Computed values

r2SCAN+rVV10 run on Sr2AgSb [Fm-3m] finished: theoretical band gap = 0.3 eV
r2SCANh run on YHfTaO6 [P312] finished: theoretical minimum direct band gap = 5.62 eV, theoretical band gap including spin-orbit coupling = 5.58 eV, theoretical density = 7.67 g/cm³, decomposition energy (negative if stable) = 84 meV/atom
G0W0@r2SCAN (with r2SCAN's spin-orbit coupling added) run on Zn5BeSe4Br4 [P-42m] finished: theoretical Eg^dir (G0W0+SOC) = 4.07 eV, theoretical ΔEg (direct minus fundamental, SOC-corrected G0W0) = 0.00 eV
r2SCAN+rVV10 run on ordered In1.25Ga0.75Te5 [I-4] finished: shear modulus = 18 GPa, elastic modulus (E) = 43 GPa
r2SCAN meta-GGA run on Tb3PSe2 [Immm] finished: shear modulus = 52 GPa, elastic modulus (E) = 130 GPa
HSEsol run on Nd2Zr3O9 [P-1] finished: optical dielectric constant = 4.41, frequency of the lowest-lying optic mode at the zone centre = 79 cm⁻¹, highest zone-centre vibrational frequency including the LO shift = 799 cm⁻¹, average frequency ω_avg of the polar lattice vibrations = 153 cm⁻¹
phonons alone in r2SCAN, at 300 K run on TiAg2C [I4/mmm] finished: r2SCAN electron mean free path at 300 K = 19.2 nm
r2SCAN meta-GGA run on Ca2LaIr [Pnma] finished: magnetization M = 0.0 μB/atom